DFT results

non-crystalline InGaZnO4, In atom (bonded to 4 O; 3.15 Å from the defect) at interstitial H (charge -1; as H on metal; nearest metals In at 1.8 Å, In at 1.8 Å, Ga at 2.7 Å, Ga at 3.1 Å and In at 3.2 Å) | DFT (r2SCAN) (remark: not checked against measurements; a learned potential made the glass; usually not the lowest form at this charge; without the cell's charged background, about 0.2 eV higher per unit of positive charge; with the core hole its sign may differ) | In 1s binding energy shift without final-state effects, relative to the In average in the defect-free film: -0.02 eV | initial-state chemical shift of the In 1s XPS binding energy from the same atom's defect-free value: 0.09 eV